Simulation summary

fluorinated monoclinic HfO$_2$(001) surface with 7.6 bridging F atoms per nm², O atom (bonded to H and C; donating an H bond to O) of intact adsorbed hexafluoroacetylacetone (enol), surface coverage 0.95 nm⁻²
functional: HSE06 ΔSCF on r²SCAN+rVV10 geometries
remark: not checked against measurements; one of several forms of this termination; the surface is metastable, as it has a lower form; at best metastable, as a reacted form is lower
core-electron binding-energy shift of O 1s relative to O bonded to H and C in Hhfac vapour: -1.24 eV

In-Ga-O in the amorphous phase (In:Ga at. ratio 2:1), O atom (of a hydroxyl; neighbours Ga at 1.98 Å (which has 5 O), In at 2.11 Å (6 O), In at 2.22 Å (6 O); H at 1.004 and 2.26 Å; 1.0 Å from the defect) at two interstitial H from a split H2 (charge 0; as one H on metal and a hydroxyl; the metals nearest to either H are In at 1.7 Å, Ga at 2.5 Å, In at 2.7 Å, In at 2.8 Å and In at 3.0 Å)
functional: HSE06 ΔSCF on r²SCAN geometries
remark: a learned potential made the glass
O 1s chemical shift in binding energy, referenced to the average of all O sites in the defect-free film: 1.86 eV

amorphous oxide with a metal composition of In:Ga:Zn = 1:3:2, O atom (neighbours Zn at 1.84 Å (which has 4 O), Ga at 1.96 Å (4 O), In at 2.11 Å (5 O), Zn at 2.16 Å (5 O); 2.35 Å from the defect) at interstitial H (charge -1; as H on metal; nearest metals Ga at 1.8 Å, In at 2.1 Å, Ga at 2.5 Å, Zn at 2.6 Å and Ga at 2.6 Å)
functional: LAK ΔSCF on r²SCAN geometries
remark: not checked against measurements; a learned potential made the glass; usually not the lowest form at this charge; without the cell's charged background, about 0.2 eV higher per unit of positive charge
O 1s chemical shift in binding energy, referenced to the average of all O sites in the defect-free film: -0.75 eV

Si$_4$O$_5$N$_2$/Si(001) interface, O atom (bonded to 2 Si at 1.61 to 1.64 Å with an angle of 147°; 2.4 Å from the defect's centre; 0.6 Å into the amorphous Si4O5N2 from the interface) at a regular Si-Si bond with added F (charge 0; spin moment 1 μB; 0.9 Å into the Si from the interface) in a stack
functional: PBEsol ΔSCF on HSE06 geometries
remark: atoms' shifts narrowly missed their lab check; one small model of the interface; the mean of any spin-split line; a bond of the stack has broken
O 1s BE shift (reference: mean peak position inside the amorphous Si$_4$O$_5$N$_2$, defect absent): -0.80 eV